Crystal & Symmetry & Functional & Calculated energy gap [eV] \\
\hline
tetragonal RbBr$_{2}$Cl & P4/mmm & DFT (PBEsol) & 1.60 \\